DFT results

- Co4V4Si7 in I4/mmm: PBE largest spin moment on one atom 0.000 μB